formula, system, functional, remark, "log10(equilibrium coverage) of the molecularly adsorbed species at 250 °C, as a fraction of sites and with reactions neglected"
"chlorinated monoclinic HfO2(-111), with 2.3 terminal Cl and 6.9 bridging Cl per nm²", "tetrakis(ethylmethylamido)hafnium adsorbed, 1.31 nm² cell, gas at 10 Pa", transition-state theory on r²SCAN+rVV10, not checked against measurements; includes the strain of a crowded layer, -8.2